G0W0@ωB97X-D3(BJ)//ωB97X-D3(BJ) gives gaseous CuH(hfac) (name: (hexafluoroacetylacetonato)hydridocopper) (remark: not checked against measurements) an ionization energy of occupied level 25, counted from the highest, degenerate levels grouped of 17.3 eV, an ionization energy of occupied level 26, counted from the highest, degenerate levels grouped of 17.7 eV, an ionization energy of occupied level 27, counted from the highest, degenerate levels grouped of 17.9 eV, an ionization energy of occupied level 28, counted from the highest, degenerate levels grouped of 18.9 eV, an ionization energy of occupied level 29, counted from the highest, degenerate levels grouped of 18.9 eV and an ionization energy of occupied level 30, counted from the highest, degenerate levels grouped of 18.9 eV. G0W0@ωB97X-D3(BJ)//ωB97X-D3(BJ) gives gaseous Co(acac)2 (name: bis(acetylacetonato)cobalt) (remark: not checked against measurements) an ionization energy of occupied level 25, counted from the highest, degenerate levels grouped of 14.2 eV, an ionization energy of occupied level 26, counted from the highest, degenerate levels grouped of 14.3 eV, an ionization energy of occupied level 27, counted from the highest, degenerate levels grouped of 14.5 eV, an ionization energy of occupied level 28, counted from the highest, degenerate levels grouped of 14.9 eV, an ionization energy of occupied level 29, counted from the highest, degenerate levels grouped of 15.0 eV and an ionization energy of occupied level 30, counted from the highest, degenerate levels grouped of 15.2 eV. G0W0@ωB97X-D3(BJ)//ωB97X-D3(BJ) gives gaseous Co(NH2)(chd) (name: amido(1,3-cyclohexadiene)cobalt) (remark: not checked against measurements; a ground state's spin is unsure) an ionization energy of occupied level 25, counted from the highest, degenerate levels grouped of 14.5 eV, an ionization energy of occupied level 26, counted from the highest, degenerate levels grouped of 14.6 eV, an ionization energy of occupied level 27, counted from the highest, degenerate levels grouped of 14.7 eV, an ionization energy of occupied level 28, counted from the highest, degenerate levels grouped of 15.7 eV, an ionization energy of occupied level 29, counted from the highest, degenerate levels grouped of 16.6 eV and an ionization energy of occupied level 30, counted from the highest, degenerate levels grouped of 17.3 eV.